According to r2SCAN, tetragonal AlGa5Sc4 (P4/m, #83) has an ε_1 at 633 nm of 2.1 and an optical dielectric constant (imaginary part, 633 nm) of 22. According to r2SCAN, rhombohedral Al4ScLa (R-3m, #166) has an ε_1 at 633 nm of -2.8 and an optical dielectric constant (imaginary part, 633 nm) of 29. According to r2SCAN, trigonal In2Rh3Mn (P-3m1, #164) has an ε_1 at 633 nm of 0.85 and an optical dielectric constant (imaginary part, 633 nm) of 19. At the r2SCAN level, Rh3AgZn4 (P4/mmm) shows an ε_1 at 633 nm of -4.9 and an optical dielectric constant (imaginary part, 633 nm) of 18. According to r2SCAN, tetragonal AgTiZr2 (P4/mmm, #123) has an ε_1 at 633 nm of -14 and an optical dielectric constant (imaginary part, 633 nm) of 28. At the r2SCAN level, orthorhombic Zn2AgCu5 (Amm2, #38) shows an ε_1 at 633 nm of -19 and an optical dielectric constant (imaginary part, 633 nm) of 7.1. At the r2SCAN level, rhombohedral Al3GaMg2 (R-3m, #166) shows an ε_1 at 633 nm of -35 and an optical dielectric constant (imaginary part, 633 nm) of 32. According to r2SCAN, cubic GaCuNb6 (Pm-3, #200) has an ε_1 at 633 nm of -9.0 and an optical dielectric constant (imaginary part, 633 nm) of 29.